[MACE-MPA-0 (machine-learned potential)] 6H-SiC [P63mc], initially P63mc, polymorph 2: relative total energy (R3m phase taken as zero) = 0.19 meV atom⁻¹